Cu2GaAlS4 (I-4), Cd substituting for Al, 1 in 4
functional: PBE
theoretical widest gap near the Fermi level: 1.076 eV
theoretical gap between filled and empty levels: 0.000 eV

WMoS3Te (P3m1), Sb substituting for W, 1 in 4
functional: B3LYP
remark: doubtful: the k-mesh, or the interpolation on it, may be too coarse
theoretical widest gap near the Fermi level: 0.595 eV
theoretical gap between filled and empty levels: 0.595 eV
net spin moment of the cell: 0.999 μB
largest spin moment on one atom: 0.138 μB

AlInO3 (R32, no. 155), neutral F_{i} center, 40-site supercell
functional: HSE06@PBE
theoretical widest gap near the Fermi level: 3.102 eV
theoretical gap between filled and empty levels: 3.102 eV
net spin moment of the cell: 1 μB
largest spin moment on one atom: 0.424 μB

GeSi2N4 (Cc), neutral Ge vacancy, 28-atom cell
functional: PBEsol
theoretical widest gap near the Fermi level: 2.443 eV
theoretical gap between filled and empty levels: 0.000 eV